trigonal TlMnSbCl6 in No. 149 | r2SCAN+U+rVV10 | sizes of spin moments (with spin-orbit coupling, Mn) 4.50 μB